With PBEsol, we obtain for GaCaGe (P63/mmc, no. 194) a magnetic moment of 0.00 μB per atom.
With r²SCAN, we obtain for AlCo2Si2 (P-3m1, no. 164) a magnetic moment of 0.00 μB per atom.
With r²SCAN, we obtain for TcRh (P-6m2) a magnetic moment of 0.00 μB per atom.
Calculations on Sn4Pd6Ca (P-6m2, no. 187) with r²SCAN+rVV10 yield a magnetic moment of 0.00 μB per atom.
Calculations on TiZr3Pb4O12 (I4mm, no. 107) with r²SCAN yield a magnetic moment of 0.00 μB per atom.
With r²SCAN, we obtain for In3AgAs2Te2 (P-4m2, no. 115) a magnetic moment of 0.00 μB per atom.
With r²SCAN, we obtain for FeCs3Br5 (I4/mcm, no. 140) (remark: the magnetic order is undecided) a magnetic moment of 0.44 μB per atom.
Calculations on Y4C2F (R3m) with HSE06 (remark: the magnetic order is undecided) yield a magnetic moment of 0.04 μB per atom.
With r²SCAN, we obtain for InGeO3 (C2/m, no. 12) a magnetic moment of 0.00 μB per atom.
With r²SCAN, we obtain for Ga3Fe3Tc2 (Immm, no. 71) a magnetic moment of 0.00 μB per atom.
With r²SCAN+rVV10, we obtain for MnMg4Te5 (I-4, no. 82) a magnetic moment of 0.00 μB per atom.
Calculations on Nb6KSe8 (P-3, no. 147) with r²SCAN+rVV10 yield a magnetic moment of 0.00 μB per atom.
With r²SCAN, we obtain for InMn7N2 (P4/mmm, no. 123) a magnetic moment of 0.26 μB per atom.
With r²SCAN+rVV10, we obtain for TaAg3Se4 (P-43m, no. 215) a magnetic moment of 0.00 μB per atom.
Calculations on Ti2AlC MAX phase (P63/mmc) with r²SCAN yield a magnetic moment of 0.00 μB per atom.
Calculations on Sc3Tl2Te6 (C2/m, no. 12) with r²SCAN+rVV10 yield a magnetic moment of 0.00 μB per atom.
Calculations on low quartz (SiO2) with r²SCAN yield a magnetic moment of 0.00 μB per atom.
With r²SCAN+U+rVV10, we obtain for quadruple perovskite Sn4Cu3SrO12 a magnetic moment of 0.15 μB per atom.
Calculations on Be3CoMo2 (P63/mmc, no. 194) with r²SCAN yield a magnetic moment of 0.00 μB per atom.
Calculations on SnAsS (P-1, no. 2) with r²SCAN+rVV10 yield a magnetic moment of 0.00 μB per atom.
With HSE06+D3, we obtain for ZrS2 (P-3m1, no. 164) a magnetic moment of 0.00 μB per atom.
With r²SCAN+U+rVV10, we obtain for Cu3KP3O8F6 (C2/c, no. 15) (remark: the magnetic order is undecided) a magnetic moment of 0.14 μB per atom.
Calculations on ScBiO4 (P21212, no. 18) with HSE06 yield a magnetic moment of 0.00 μB per atom.
With r²SCAN, we obtain for Pt6TaZr (P63/mmc, no. 194) a magnetic moment of 0.00 μB per atom.